## MnFePtNi in No. 47, (010) biaxial strain, ε = +1.5%
DFT (PBEsol) results
remark: not the ground state
V/N: 12.2 A^3/atom

## Na₂H₂OTe in No. 6, under uniaxial strain of -2% in the [010] direction
DFT (PBE) results
calculated Eg^dir: 1.474 eV